DFT results

Zr₃TiS₄Se₄, isolated sheet by r2SCAN (remark: doubtful: it includes the strain energy of another functional's geometry) → alloy formation energy referenced to the corresponding TiSSe and ZrSSe sheets 14.77 meV/atom